First-principles data

When HfWO4 (Pc) is calculated with PBE, the density of states within about 0.4 eV of the Fermi level is 0.338 states/eV per atom. We ran PBEsol on Nb6CN2 (P-31c) and found that its density of states within about 0.4 eV of the Fermi level is 0.367 states/eV per atom and its energy relative to the P312 order is 0.068 meV/atom. We ran PBEsol on YPt4B (P6/mmm) and found that its density of states within about 0.4 eV of the Fermi level is 0.369 states/eV per atom. When TaNb3O8 (P2/m) is calculated with LDA, the density of states within about 0.4 eV of the Fermi level is 0.441 states/eV per atom.